Computed values

- monoclinic zirconium dioxide (P2_1/c), vacancy-niobium pair (Vac_O–Nb_Zr), charge -2, spin 1/2, on the O site with 4 Zr at a mean 2.21 Å, about C1 symmetry, nucleus: Zr with 6 O at 2.02 to 2.35 Å, 3.13 Å from the atom with the most spin: r2SCAN on HSE06 geometries (remark: not checked against measurements; the sign means little, as η is near 1) quadrupolar coupling constant of ⁹¹Zr 22.3 MHz
- HfZrO4 (Pc), Ga on Hf's site next to N on O's site, polar orthorhombic phase, Hf and Zr in alternate (001) planes, charge +3, spin 1/2, on the O site with 1 Hf and 2 Zr at a mean 2.11 Å, about C1 symmetry, nucleus: Zr with 7 O at 2.03 to 2.36 Å, 3.31 Å from the atom with the most spin: PBEsol on HSE06 geometries quadrupolar coupling constant of ⁹¹Zr -50.5 MHz, spin density integrated over the atom's Voronoi cell 0.014 electrons
- zircon (ZrSiO4), lanthanum-fluorine pair (La_Zr–F_O), charge -1, spin 1/2, about Cs symmetry, nucleus: Zr with 7 O at 2.14 to 2.35 Å and 1 F at 2.38 Å, with the most spin: DD-PBE0 on HSE06 geometries (remark: not checked against measurements; this charge is never the stable one) quadrupolar coupling constant of ⁹¹Zr -49.0 MHz